* amorphous SiO2 surface with 4.1 fluorine atoms per square nanometer, etch step (*O)3SiF + COF2(g) → (*O)2SiF2 + *OCOF (COF2 breaking the Si-O back bond), Si site with initial bond lengths Si-F 1.56 Å and Si-O 1.61, 1.62, 1.64 Å, breaking the 1.64 Å bond, 1.45 nm² cell: transition-state theory on RPBE//r2SCAN+rVV10 (remark: r2SCAN+rVV10 missed its lab check on barriers; one patch of a glass that a learned potential made; one site of one small amorphous model; the surface is metastable, as it has a lower form) log10 of the reaction rate per free site in s⁻¹ from the gas phase at 1 Torr and 25 °C -39.0, log10 of the reaction rate per free site in s⁻¹ from the gas phase at 1 Torr and 250 °C -22.0, log10 of the reaction rate per free site in s⁻¹ from the gas phase at 1 Torr and 600 °C -12.8
* clean adatom-covered Ge(111)-(2×2) surface, reaction Si3H8(g) → Si2H5* + SiH3* (dissociative adsorption; Si2H5 goes to the Ge rest atom and SiH3 to the Ge adatom) at an adatom and the nearest rest atom (bare Ge and bare Ge), A = 1.66 nm² per surface cell: transition-state theory on r2SCAN+rVV10 (remark: this method missed its lab check on barriers) log10 of the reaction rate per free site in s⁻¹ from the gas at 1 Torr and 300 °C -1.9, log10 of the reaction rate per free site in s⁻¹ from the gas at 1 Torr and 400 °C -1.5, log10 of the reaction rate per free site in s⁻¹ from the gas at 1 Torr and 500 °C -1.2, log₁₀ of the first-order rate constant for reaction from the adsorbed state, in s⁻¹, at 300 °C 5.7, log₁₀ of the first-order rate constant for reaction from the adsorbed state, in s⁻¹, at 400 °C 6.6, log₁₀ of the first-order rate constant for reaction from the adsorbed state, in s⁻¹, at 500 °C 7.2